Computed values

Q: What does PBEsol on HSE06 geometries give for Ni on Si's site in diamond cubic Si (space group Fd-3m) (charge -2, spin 1, about C3v symmetry, nucleus: Si with 1 Ni at 2.26 Å and 3 Si at 2.35 to 2.37 Å, 2.26 Å from the atom with the most spin, mean of 3 alike) (remark: the isotropic part lacks core polarization)?
A: The Si-29 contact hyperfine constant is -56.6 MHz and the b(²⁹Si) (A∥ = a + 2b) is -8.01 MHz.